Computed values

With DFT (r2SCAN), we obtain for Cu2MnHfS4 (I-42m, No. 121) (+2% biaxial strain in the (010) plane) an electron effective mass m* of 1.30 m₀.
With DFT (r2SCAN), we obtain for beryllium telluride (F-43m, No. 216) (-2.4% uniaxial strain along [110]) an electron effective mass m* of 0.36 m₀.
With r2SCAN+D3(BJ), we obtain for C8H6N2S6 (P21/c, No. 14) (at 1 GPa) an electron effective mass m* of 0.58 m₀.
With SCAN, we obtain for LiBaSbICl5 (P1, No. 1) an electron effective mass m* of 0.77 m₀.
With DFT-PBEsol, we obtain for HfGeSi2O8 (Pm, No. 6) an electron effective mass m* of 0.58 m₀.
Calculations on spinel ZnGa2O4 (Fd-3m) (+1% biaxial strain in the (001) plane) with DFT (r2SCAN) yield an electron effective mass m* of 0.26 m₀.
With DFT (LDA), we obtain for carbon dioxide (P42/mnm, No. 136) (at 1.5 GPa) an electron effective mass m* of 1.20 m₀.
Calculations on BaCuBiS3 (P21/m, No. 11) with DFT-PBEsol yield an electron effective mass m* of 0.41 m₀.
Calculations on CaAgAsS4 (C2, No. 5) with DFT-PBEsol yield an electron effective mass m* of 1.37 m₀.
Calculations on Li2GeTe3 (Cc, No. 9) with WC yield an electron effective mass m* of 0.51 m₀.
Calculations on C14H8N2Se3 (Pca21, No. 29) (at 4 GPa) with r2SCAN+D4 yield an electron effective mass m* of 2.42 m₀.
Calculations on WMo2S3Se3 (Cm) with rev-vdW-DF2 (remark: doubtful) yield an electron effective mass m* of 0.66 m₀.